DFT results

| compound | symmetry | case | theory | remark | result |
|---|---|---|---|---|---|
| adsorbed CN on the Al/Rh-terminated (110) surface of RhAl | - | supercell area of 1.01 nm² | RPBE//rev-vdW-DF2 | not checked against measurements; the surface itself rearranges; lies above a mixture of thinner and denser layers in rev-vdW-DF2; may be far too high, as forms that rebuild the surface were set aside | ΔE$_{f}$ per adsorbate at θ = 9.9 nm⁻² (ref. CH$_{4}$(g), NH$_{3}$(g), H$_{2}$(g)) 3.53 eV |
| 4H-SiC | P6$_{3}$mc | Mo interstitial defect (Mo$_\text{i}$), 4H structure with 1e20 cm⁻³ charge-neutral defects | PBEsol (partly with r²SCAN force constants) + T-matrix and Boltzmann transport | the same calculation in r2SCAN missed its lab check; from a small supercell, whose images affect the defect strongly; the force constants are rough | average phonon-defect scattering rate at 2 THz 1.2 ns⁻¹; average phonon-defect scattering rate at 3 THz 7.6 ns⁻¹; average phonon-defect scattering rate at 4 THz 31 ns⁻¹; average phonon-defect scattering rate at 6 THz 230 ns⁻¹; average phonon-defect scattering rate at 8 THz 200 ns⁻¹; average phonon-defect scattering rate at 12 THz 180 ns⁻¹ |
| diamond cubic Si | Fd-3m | Al-In pair (Al$_\text{Si}$–In$_\text{Si}$), charge -1, spin 1/2, about C3v symmetry, nucleus: Si with 3 Si at 2.33 to 2.34 Å and 1 In at 2.52 Å, 4.17 Å from the atom with the most spin, mean of 3 alike | PBEsol on HSE06 geometries | the isotropic part lacks core polarization | isotropic HFCC of ²⁹Si -3.84 MHz; axial component b of the ²⁹Si hyperfine tensor (A∥ = a + 2b) -3.52 MHz |
| added fluorine atom in amorphous Mo$_{2}$C | - | not ZPE-corrected, mean across cells | RPBE on rescaled r²SCAN geometries | not checked against measurements; a most stable site has a host atom moved to another place, and a lower one may have been missed; an unconverged hop may be higher; a site's energy may be too low, if the glass itself settled; for H in metallic glasses such barriers are mostly above the measured ones; a learned potential made the glass | diffusion activation energy 2.08 eV |
| clean (10-10) surface of wurtzite ZnO | - | N atom (in C2H6N; bonded to 2 C, and to 2 Zn of the surface) of the adsorbed product of the step SiMe3(NMe2) → SiMe3* + NMe2*, adsorbed at a surface density of 0.75 × 10¹⁴ per cm² | PBEsol ΔSCF on r²SCAN+rVV10 geometries | its lab check passed, but had no case like this; the product may have lower forms | N 1s XPS peak position on a binding-energy scale zeroed at the adsorbate-free surface's vacuum level and calibrated with one measured line 403.30 eV |
| Al$_{2}$Cu | I4/mcm | free-standing 0.99 nm thick (110) film, 9-layer slab, Al-terminated on both sides, outermost Al–Al interlayer spacing 1.35 Å before relaxation, transport along [001] at 300 K | RPBE on rescaled r²SCAN geometries | not checked against measurements | conductance per unit width in the ballistic limit 11.7 G₀/nm; conductance per unit cross-section in the ballistic limit 0.901 ×10¹⁵ S/m²; conductance per unit cross section relative to bulk in the ballistic limit 0.798; ratio of electrical conductivity to that of the bulk for a common constant relaxation time 0.570 |
| [Sr(C$_{6}$H$_{4}$O$_{2}$)(H$_{2}$O)$_{6}$] dissolved in water | - | dodecahedral, singlet, ligand bound by 2 phenolic O; ligand, in any protonation state: catecholate | B3LYP-D4/C-PCM with 12 explicit outer waters | - | mean bond length from Sr to the ligand's phenolic O 2.562 Å; average strontium–water bond length 2.694 Å; total number of HBs donated to the outer solvating waters 10; number of H-bonds accepted by the solute from the outer waters 8 |
| interstitial O in a stack of amorphous SiO2 between Ru(0001) electrodes with 1.1 more O per nm² | - | 5.8 Å from the electrode's outer plane at interface 1, in the amorphous SiO2, 10.5×10¹³ per cm² | DFT-r2SCAN | one site in one model | charge state adopted at the electrode's Fermi energy -1 e; electrons donated by the defect to the electrode (Bader) -0.53; Bader charge of the O atom -0.90 e; closest-neighbor bond length of the O atom, to Si 1.65 Å |
| α-Al2O3 | R-3c | Zr on Al's site, charge 0, spin 1/2, about C1 symmetry, nucleus: O with 3 Al at 1.83 to 1.99 Å and 1 Zr at 2.19 Å, 2.19 Å from the atom with the most spin | PBEsol on HSE06 geometries | - | ¹⁷O isotropic hyperfine coupling constant -7.38 MHz; ¹⁷O dipolar hyperfine coupling T (A∥ = a$_{iso}$ + 2T) -3.34 MHz; electric quadrupole interaction constant eQV_zz/h of O-17 2.55 MHz; net spin within the atom's Voronoi cell 0.041 electrons |
| orthorhombic Pca2₁ ZrO$_{2}$ | - | (001) film, in-plane biaxial strain -1%, best (lowest) unconstrained path found for reversing P in 32 f.u. | DFT-PBEsol | not checked against measurements | switching barrier E$_{b}$ 28.5 meV per formula unit |
| (2×2)-O_hcp/Ru(0001) at θ_O = 0.25 | - | C atom (in C7H9Ru; bonded to 3 H and C) of the adsorbed product of the step Ru(EtCp)2 → Ru(EtCp)* + EtCp*, adsorbed at a surface density of 0.99 × 10¹⁴ per cm² | RPBE ΔSCF on r²SCAN+rVV10 geometries | its lab check passed, but had no case like this; the product may have lower forms | binding energy E$_{b}$ of the carbon 1s level with respect to the Fermi energy after calibration to one experimental line 284.95 eV |
| He–Co pair (neutral atoms, isolated) | - | lowest state found, referenced to the free atoms | scalar-relativistic r²SCAN | not checked against measurements; r2SCAN's free Co atom has a configuration that isn't the lowest in CCSD(T) | interatomic potential energy U(r) at r = 1.6 Å 0.605 eV; interatomic potential energy U(r) at r = 1.8 Å 0.354 eV; interatomic potential energy U(r) at r = 2 Å 0.238 eV; interatomic potential energy U(r) at r = 2.2 Å 0.157 eV; interatomic potential energy U(r) at r = 2.4 Å 0.103 eV; interatomic potential energy U(r) at r = 2.6 Å 0.066 eV |